{"formula": "Sr2Cu2AsP", "sg": "P-6m2, hexagonal", "xc": "r²SCAN", "minimum Cu–As interatomic distance [Å]": 2.41, "minimum Cu–P interatomic distance [Å]": 2.41, "minimum Sr–Cu interatomic distance [Å]": 3.20}
{"formula": "NbWO4", "sg": "Cmmm", "xc": "r²SCAN+U", "minimum Nb–O interatomic distance [Å]": 1.96, "minimum W–O interatomic distance [Å]": 2.11}
{"formula": "KCu2OsBr8", "sg": "P-1, triclinic", "xc": "r²SCAN+U+rVV10", "minimum Cu–Br interatomic distance [Å]": 2.37, "minimum Os–Br interatomic distance [Å]": 2.45, "minimum K–Br interatomic distance [Å]": 3.30}
{"formula": "Na2AcScTe4", "sg": "P2/m", "xc": "r²SCAN+rVV10", "minimum Sc–Te interatomic distance [Å]": 2.99, "minimum Na–Te interatomic distance [Å]": 3.14, "minimum Ac–Te interatomic distance [Å]": 3.27}
{"formula": "K4Ac3PaSe8", "sg": "R-3m, rhombohedral", "xc": "r²SCAN+rVV10", "minimum Pa–Se interatomic distance [Å]": 2.98, "minimum Ac–Se interatomic distance [Å]": 3.10, "minimum K–Se interatomic distance [Å]": 3.31}
{"formula": "La3Fe4CmO12", "sg": "Pm", "xc": "r²SCAN+U", "minimum Fe–O interatomic distance [Å]": 2.00, "Cm–O nearest-neighbor distance [Å]": 2.35, "minimum La–O interatomic distance [Å]": 2.40}
{"formula": "SrYAlSe4", "sg": "P21/m, monoclinic", "xc": "r²SCAN+rVV10", "minimum Al–Se interatomic distance [Å]": 2.33, "minimum Y–Se interatomic distance [Å]": 2.86, "minimum Sr–Se interatomic distance [Å]": 2.99}
{"formula": "NaEuPt2P2", "sg": "P63/mmc", "xc": "r²SCAN", "minimum Pt–P interatomic distance [Å]": 2.32, "minimum Eu–P interatomic distance [Å]": 3.11, "minimum Na–Pt interatomic distance [Å]": 3.17}
{"formula": "Ho3Ni6Al2", "sg": "Im-3m, cubic", "xc": "r²SCAN", "minimum Ni–Al interatomic distance [Å]": 2.44, "minimum Ho–Ni interatomic distance [Å]": 2.75}
{"formula": "ScMg2In4", "sg": "Cmmm, orthorhombic", "xc": "r²SCAN", "minimum Mg–In interatomic distance [Å]": 3.04, "minimum Sc–In interatomic distance [Å]": 3.04}
{"formula": "ScCuGe2", "sg": "Cmcm, orthorhombic", "xc": "r²SCAN", "minimum Cu–Ge interatomic distance [Å]": 2.27, "minimum Sc–Ge interatomic distance [Å]": 2.97}
{"formula": "CoPd2", "sg": "C2/m, monoclinic", "xc": "r²SCAN", "closest Co–Co contact distance [Å]": 2.42, "minimum Co–Pd interatomic distance [Å]": 2.54}
{"formula": "GdAgSi", "sg": "P-62m", "xc": "r²SCAN", "minimum Ag–Si interatomic distance [Å]": 2.71, "minimum Gd–Si interatomic distance [Å]": 2.96}
{"formula": "Y8Ni2S", "sg": "C2/m, monoclinic", "xc": "r²SCAN", "minimum Y–S interatomic distance [Å]": 2.69, "minimum Y–Ni interatomic distance [Å]": 2.75}
{"formula": "FeGe4P4", "sg": "P1, triclinic", "xc": "r²SCAN", "minimum Fe–P interatomic distance [Å]": 2.26, "minimum Ge–P interatomic distance [Å]": 2.30}
{"formula": "La2Ir3PtAs4", "sg": "P-4m2", "xc": "r²SCAN", "minimum Ir–As interatomic distance [Å]": 2.45, "minimum Pt–As interatomic distance [Å]": 2.58, "minimum La–As interatomic distance [Å]": 3.27}
{"formula": "K4Cu3MgF12", "sg": "Cmmm, orthorhombic", "xc": "r²SCAN", "minimum Cu–F interatomic distance [Å]": 1.95, "minimum Mg–F interatomic distance [Å]": 1.98, "minimum K–F interatomic distance [Å]": 2.80}
{"formula": "Ta5VMn4", "sg": "P4/mmm, tetragonal", "xc": "r²SCAN", "minimum Ta–Mn interatomic distance [Å]": 2.64, "minimum Ta–V interatomic distance [Å]": 2.72}
{"formula": "La6ScTe8", "sg": "R-3, rhombohedral", "xc": "r²SCAN+rVV10", "minimum Sc–Te interatomic distance [Å]": 2.99, "minimum La–Te interatomic distance [Å]": 3.18}
{"formula": "K4ScPu3O12", "sg": "I4/m, tetragonal", "xc": "r²SCAN+U", "minimum Pu–O interatomic distance [Å]": 2.01, "minimum Sc–O interatomic distance [Å]": 2.12, "minimum K–O interatomic distance [Å]": 2.94}
{"formula": "FeHP2O7", "sg": "P21/c, monoclinic", "xc": "r²SCAN+U", "minimum H–O interatomic distance [Å]": 0.98, "minimum P–O interatomic distance [Å]": 1.50, "minimum Fe–O interatomic distance [Å]": 1.94}
{"formula": "Ti4AuZnC2", "sg": "P-6m2, hexagonal", "xc": "r²SCAN", "minimum Ti–C interatomic distance [Å]": 2.11, "minimum Ti–Zn interatomic distance [Å]": 2.85, "minimum Ti–Au interatomic distance [Å]": 2.86}
{"formula": "ScMg12", "sg": "I4/mmm, tetragonal", "xc": "r²SCAN", "closest Mg–Mg contact distance [Å]": 2.90, "minimum Sc–Mg interatomic distance [Å]": 3.56}
{"formula": "BaO", "sg": "P63/mmc", "xc": "r²SCAN", "minimum Ba–O interatomic distance [Å]": 2.75}
{"formula": "YCu8Al4", "sg": "I4/mmm, tetragonal", "xc": "r²SCAN", "minimum Cu–Al interatomic distance [Å]": 2.48, "closest Cu–Cu contact distance [Å]": 2.50, "minimum Y–Cu interatomic distance [Å]": 2.99}
{"formula": "TiIr6Al5", "sg": "Immm", "xc": "r²SCAN", "minimum Ir–Al interatomic distance [Å]": 2.60, "minimum Ti–Ir interatomic distance [Å]": 2.63}
{"formula": "Cu2GaTe2S", "sg": "Cc, monoclinic", "xc": "r²SCAN", "minimum Cu–S interatomic distance [Å]": 2.25, "minimum Ga–S interatomic distance [Å]": 2.28, "minimum Cu–Te interatomic distance [Å]": 2.55}
{"formula": "Rb2SeS2", "sg": "Cmc21, orthorhombic", "xc": "r²SCAN+rVV10", "minimum Se–S interatomic distance [Å]": 2.24, "minimum Rb–S interatomic distance [Å]": 3.31}
{"formula": "orthorhombic ReF6", "xc": "r²SCAN+rVV10", "minimum Re–F interatomic distance [Å]": 1.83}
{"formula": "Rb4CaZn3F12", "sg": "Im-3m, cubic", "xc": "r²SCAN", "minimum Zn–F interatomic distance [Å]": 1.98, "minimum Ca–F interatomic distance [Å]": 2.21, "minimum Rb–F interatomic distance [Å]": 2.96}
{"formula": "Ba2ZnIn4Ge3", "sg": "P-4m2, tetragonal", "xc": "r²SCAN", "minimum In–Ge interatomic distance [Å]": 2.74, "minimum Zn–In interatomic distance [Å]": 2.80, "minimum Ba–Zn interatomic distance [Å]": 3.56}
{"formula": "Sc6Mg5Zn", "sg": "Cmmm, orthorhombic", "xc": "r²SCAN", "minimum Sc–Zn interatomic distance [Å]": 2.95, "minimum Sc–Mg interatomic distance [Å]": 3.03}